First-principles data

Task: estimate the DFT-HSE06 result for N on O's site near the interface of amorphous Al2O3 on amorphous In3GaZn2O8 (0.2 Å into the amorphous Al2O3 from interface 1, at a site bonded to 3 Al, Fermi level at the VBM of amorphous In3GaZn2O8, against N2 molecules and O2 molecules) (remark: one site in one model; not converged with the cell's size; not checked against measurements).
Answer: ΔHf (q = +2) 2.27 eV

Task: estimate the HISS + transition-state theory with a kT/h prefactor result for a C dangling bond (three Si back bonds) near the interface of SiO2 with the polar faces of 4H-SiC (0.8 Å into the 4H-SiC from interface 2, the C face, (000-1), of 4H-SiC against SiO2, total charge +1, reaction: among the atoms of C-H + H in a bond of the channel, a step that breaks C-H and Si-H and forms C-H and C-Si) (remark: one path at one site in one model; a more direct path may be much lower; the same calculation in HSE06 missed its lab check).
Answer: log10 of the forward rate constant (s⁻¹) from the ZPE-corrected barrier at 125 °C 1.4 and log10 of the forward rate constant (s⁻¹) from the ZPE-corrected barrier at 400 °C 6.3

Task: estimate the r²SCAN with a full core hole result for an O atom (neighbours Ga at 1.81 Å (which has 4 O), Zn at 1.84 Å (4 O), Zn at 1.95 Å (4 O)) in a-GaZnO (Ga:Zn = 2:1) (quenched structure 5, no defects, broadening of 1 eV, energy axis shifted so the ZnO peak matches experiment) (remark: such values missed their lab check; a learned potential made the glass).
Answer: photon energy at which the O K-edge absorption cross section first reaches 0.25 Mb 532.57 eV, centroid energy of the O K-edge absorption spectrum between 528 and 548 eV 538.79 eV, oxygen K-edge absorption peak energy (1st of 3 peaks) 535.7 eV, photon energy of O K-edge absorption peak 2 of 3 541.4 eV and energy of the 3rd of 3 absorption maxima at the oxygen K edge 543.9 eV

Task: estimate the harmonic transition-state theory on optB88-vdW//rev-vdW-DF2 result for the reaction Si3H8* → SiH3SiHSiH3* + H* on Ni/Si-terminated NiSi(111) precovered with 8.6 CO per nm² (1.16 nm² cell) (remark: the same calculation in rev-vdW-DF2 missed its lab check on clean surfaces' barriers; the barrier may be too high, as the path starts above the reactants' lowest state; the surface itself rearranges; the layer rearranges into a higher form than its reference, and a lower one may exist).
Answer: log10(sr) at 300 °C, with sr the reactive sticking coefficient without blocking by the layer -16.6

Q: What does DFT-r2SCAN give for Sr on La's site next to interstitial H in rhombohedral LaAlO3 (space group R-3c) (charge 0, C1 symmetry, local vibrational mode: the 2nd highest of 3, a bend or wag of H across its bond to O)?
A: The harmonic vibrational wavenumber is 1144 cm⁻¹ and the wavenumber ν̃ in the harmonic approximation for ²H on the defect's H site is 830 cm⁻¹.

Task: estimate the rev-vdW-DF2//r²SCAN+rVV10 result for F/Ir(100) with 6.8 F atoms nm⁻² adsorbed on the originally clean surface (surface unit cell of 1.18 nm²) (remark: r2SCAN+rVV10 missed its lab check on level shifts).
Answer: work function Φ 6.28 eV and ΔWF vs. unmodified surface 0.48 eV

Q: What does DFT-HSE06 give for the complex formed by chlorine at the oxygen position and carbon at the oxygen position in monoclinic zirconium dioxide (lowest-energy structure taken separately for each charge) (remark: not checked against measurements)?
A: The V_rel (q = +3, EF = VBM) is 9.3 Å3, the relaxation volume at charge +3, Fermi level at the bottom of the conduction band is 7.6 Å3, the linear strain dependence of the formation energy under in-plane biaxial tension on (001), defect charge +3, Fermi level pinned at the valence band edge is -9 meV/% and the formation energy change per unit tensile strain under [100] uniaxial stress, q = +3, EF at the valence band maximum is 31 meV/%.

Q: What does r²SCAN molecular dynamics give for the recoil ejection of Fe from the surface of bare Fe(100) (kick along the outward normal to the Fe atom, which has 9 Fe-Fe bonds to the surface and is outermost, 0.65 nm² cell at 0 K) (remark: not checked against measurements)?
A: The estimated outward translational energy of the desorbed Fe atom after a recoil of 5.865 eV is 0.23 eV and the estimated outward translational energy of the desorbed Fe atom after a recoil of 7.895 eV is 2.30 eV.

Task: estimate the PBE0-D3(BJ)//ωB97X-D3(BJ) result for the product complex of the gas-phase reaction CoCp2 + SiCl(OSiH3)3 → CoCpCl + Si(OSiH3)3(cyclo[CHCHCHCHCH]) (doublet; second reactant: a molecular model of a chloride; surface modeled: silica) (remark: not checked against measurements).
Answer: ΔH_298 with respect to the isolated reactants 49.1 kJ/mol

Task: estimate the DFT-HSE06 result for self-trapped holes (a peroxide at charge +2) in amorphous In-Ga-Zn oxide (In:Ga:Zn = 1:1:2) (remark: a learned potential made the glass; not checked against measurements, and a related check on crystals missed).
Answer: standard deviation σ of the height of the (+2/0) defect transition level above the valence band edge, over sites at the VB top 0.13 eV

Task: estimate the DFT-r2SCAN result for a Ga atom (bonded to 4 O; 2.42 Å from the defect) at interstitial H (charge +1; as a hydroxyl; nearest metals Ga at 2.4 Å, In at 2.6 Å, In at 2.6 Å, In at 2.7 Å and In at 2.9 Å) in a-InGaO (In:Ga = 1:1) (remark: such values missed their lab check; a learned potential made the glass).
Answer: ⁷¹Ga quadrupole coupling constant (C_Q) 11.3 MHz and electric-field-gradient (EFG) asymmetry η 0.86

Q: What does HSE06 on r²SCAN geometries give for a Ga atom (with a share of the trapped electrons; neighbours O at 1.92, 1.98 and 2.09 Å; nearest metal Zn at 2.47 Å; 3.84 Å from the defect) at interstitial H (charge -1; as a hydroxyl; nearest metals Ga at 2.5 Å, Zn at 2.6 Å, Ga at 2.7 Å, Zn at 2.8 Å and Ga at 3.0 Å) in a-GaZnO (Ga:Zn = 5:1) (remark: such values missed their lab check; a learned potential made the glass; metals trap two of the electrons)?
A: The ⁷¹Ga quadrupole coupling constant (C_Q) is -34.9 MHz and the electric-field-gradient (EFG) asymmetry η is 0.64.

Task: estimate the HSE06 + one-dimensional multiphonon theory result for Au on Si's site in zinc-blende SiGe (space group F-43m) (an ordered alloy, net spin 1 μB at charge 0 and 0 μB at charge -1) (remark: the spin is unsure; from an extrapolated curve; other routes probably dominate; such values missed their lab check badly, and real capture can be far faster).
Answer: hole-capture cross section of the -1 charge state at 300 K, direct multiphonon process 1.4e-18 cm², hole-capture cross section of the -1 charge state at 150 K, direct multiphonon process 2.8e-21 cm², hole-capture cross section of the -1 charge state at 450 K, direct multiphonon process 3.3e-17 cm², nonradiative hole capture coefficient at 300 K, direct multiphonon emission, for a centre initially in charge state -1 2.3e-11 cm³/s and local Arrhenius activation energy of the cross-section for capturing a hole at charge -1, near 300 K 0.22 eV

Q: What does rev-vdW-DF2 give for an ordered monolayer of the alcohol C12H26O (R-OH → RO* + H*, R = dodecyl, H* on a surface anion) on uncoated MgO(100) substrate (surface density 3.79 molecules per nm², 1 in each cell) (remark: this kind of calculation missed its lab check; protons moved, so the layer isn't quite the equation's product)?
A: The film thickness from the topmost atom of the uncoated substrate to the topmost atom of the monolayer, ignoring hydrogen is 12.1 Å.

Task: estimate the r²SCAN+rVV10 result for the reaction Si-O + HCl → Si-Cl + H-O of one molecule with one Si-O bond in amorphous SiOCN with 11% H (modelled as Si40O40N18C10H14) (at one 1.62 Å bond picked for a low transition state, with the attacked Si bonded to 3 O and 1 N, and the leaving O to 2 Si at an angle of 111° to the bond) (remark: not checked against measurements; the glass is a bond-switching model).
Answer: relative energy ΔE of the reactant complex (free gas + empty glass = 0) -0.43 eV

Task: estimate the r²SCAN+rVV10 result for the reaction Ga-N-H* + TiCl4 → Ga-N-TiCl3* + HCl (next cycle's ligand exchange; following N-H* + GaMe3 → N-GaMe2* + CH4 and then N-GaMe2* + NH3 → N-GaMe(NH2)* + CH4 and then N-GaMe(NH2)* + NH3 → N-Ga(NH2)2* + CH4; the grafted Ga is bonded to one N and one NH2 of the surface) on NH2/NH-terminated β-Si3N4(0001) (6.0 and 6.0 nm⁻², respectively) (1.50 nm² surface cell).
Answer: vibrational zero-point contribution to the energy barrier from the adsorbed state 0.00 eV, ZPE correction to the TS energy (relative to separated reactants) 0.03 eV, ZPE(adsorbed pre-reaction complex) − ZPE(separated reactants) 0.03 eV and ZPE correction to the reaction energy from separated reactants to separated products -0.17 eV

Q: What does optB88-vdW on rev-vdW-DF2 geometries give for an ordered monolayer of the amine C8H19N (R-NH2 → RNH2*, R = octyl) on bare Ni(111) surface (surface density 5.5 molecules per nm², 2 in each cell) (remark: this kind of calculation missed its lab check; such changes were mostly too negative; noisy by about 0.05 eV; not every molecule is bonded to the surface)?
A: The work function shift ΔΦ on coating is -2.18 eV.

Task: estimate the r²SCAN+rVV10 result for acetylacetone (enol) adsorbed on Si(100)-(2×1), with one Br on each dimer atom (intact molecule, surface coverage 0.85 nm^-2).
Answer: E_def(surface) 0.00 eV, adsorbate preparation energy 0.01 eV, interaction energy between the deformed adsorbate and the deformed surface -0.47 eV and adsorption energy contribution from nonlocal vdW correlation -0.28 eV

Q: What does DFT-HSE06 give for the complex formed by zirconium at the hafnium position and carbon at the oxygen position in monoclinic hafnia (charge +1, spin 1/2, on the O site with 3 Hf at a mean 2.08 Å, about C1 symmetry, nucleus: Hf with 6 O at 2.07 to 2.25 Å and 1 C at 2.21 Å, 2.21 Å from the atom with the most spin)?
A: The ∫(ρ↑ − ρ↓) dV over the atom's Voronoi cell is 0.016 electrons and the d-orbital spin population in the atom's PAW sphere is 0.010 electrons.

Task: estimate the DFT-r2SCAN result for Pt substituted at the Ti position in non-crystalline Ti38B25N37 (avg. over sites) (remark: a learned potential made the glass).
Answer: net atomic charge of Pt from Bader analysis -0.36 e, atomic volume of Pt from Bader analysis 19.9 Å3, magnetic moment of Pt 0 Bohr magnetons and NN distance around Pt 2.07 Å

Task: estimate the r²SCAN+rVV10 result for the reaction 1/2 O2(g) → O(surface) on clean (100) surface of cubic TaN after uptake of 20.8 O atoms/nm² (surface unit cell of 0.77 nm²) (remark: not checked against measurements; a rebuilt layer, which a real surface needn't reach; r2SCAN+rVV10's magnetism here may be an artefact; the slab may be too thin; the starting surface has a lower form).
Answer: average reaction energy from zero to this coverage -4.39 eV and mean reaction energy between 15.6 nm⁻² and this coverage -4.45 eV

Task: estimate the HSE06 on r²SCAN geometries result for an H atom (of a hydroxyl; nearest O at 0.994 and 1.62 Å; its O has Zn at 1.92 Å (which has 4 O), Zn at 1.93 Å (3 O)) at interstitial H (charge -1; as a hydroxyl; nearest metals Zn at 2.5 Å, Zn at 2.5 Å, Zn at 2.5 Å, Zn at 2.6 Å and Zn at 3.1 Å) in a-InZnO (In:Zn = 1:5) (remark: such values missed their lab check, which had only other elements; a learned potential made the glass; it may ionize in a larger cell; metals trap two of the electrons, and in HSE06 such forms are almost never as stable as charge +1).
Answer: ²H quadrupole coupling C_Q (eQV_zz/h) 0.202 MHz and electric-field-gradient (EFG) asymmetry η 0.09

Task: estimate the r²SCAN on HSE06 geometries result for manganese at the hafnium position in HZO (HfZrO4) (space group Pc) (polar orthorhombic phase, Hf and Zr in alternate (001) planes, charge 0, spin 3/2, about C1 symmetry, nucleus: Zr with 7 O at 2.03 to 2.31 Å, 3.38 Å from the atom with the most spin) (remark: hardly checked against measurements for such a metal; the isotropic part is numerically unsure by about 3 MHz; the isotropic part lacks core polarization; in a test radical the isotropic part was over 25% off the all-electron value).
Answer: ⁹¹Zr Fermi contact term A_iso -2.80 MHz

Q: What does harmonic transition-state theory on r²SCAN+rVV10//rev-vdW-DF2 give for the surface reaction MoO2Br2_ads → MoO2Br_ads + Br_ads on Mo(321) with 10.8 × 10¹⁴ cm⁻² of preadsorbed O (1.11 nm² surface supercell) (remark: the same calculation in rev-vdW-DF2 missed its lab check on clean surfaces' barriers; the layer rearranges into a higher form than its reference, and a lower one may exist; may be too fast, as any rise to the separated fragments isn't counted)?
A: The log10(k1/s⁻¹), forward step, T = 200 °C is 6.1, the log10(k1/s⁻¹), forward step, T = 300 °C is 7.3, the log10(k1/s⁻¹), forward step, T = 400 °C is 8.1 and the log10(sr) at 300 °C, with sr the reactive sticking coefficient without blocking by the layer is 0.0.